Computed values

At the PBEsol level, the (10-10) surface of CoAg2Cu3 (space group P-3m1) (4.6 Å film) shows a DOS within ~0.2 eV of E_F of 0.673 states/eV per atom, a spin polarization near E_F of -50.82 % and a largest local magnetic moment (spin contribution) of 1.752 Bohr magnetons.